When PbBe2P2 (P-3m1, No. 164) is calculated with PET-MAD-S 1.6 (machine-learned potential), the heat of formation is -0.20 eV atom⁻¹.

When LaN2 (Fm-3m, No. 225) is calculated with DFT (LDA), the heat of formation is 0.16 eV atom⁻¹.

When CuTaW2 (P4mm) is calculated with DFT-r2SCAN, the heat of formation is 0.16 eV atom⁻¹.

We ran PET-OMAD-S (machine-learned potential) on ordered BaTe0.25S0.75 (Pm-3m, No. 221) and found that its heat of formation is -1.95 eV atom⁻¹.

When Ti2IrAl (P4/mmm, No. 123) is calculated with DFT-PBEsol, the heat of formation is -0.57 eV atom⁻¹.

We ran DFT-PBEsol on TiTaGe2 (P4mm, No. 99) and found that its heat of formation is -0.37 eV atom⁻¹.

We ran DFT (LDA) on rock-salt ScSe (Fm-3m) and found that its heat of formation is -1.78 eV atom⁻¹.

When HfWN2 (P-6m2) is calculated with DFT-PBEsol, the heat of formation is -1.05 eV atom⁻¹.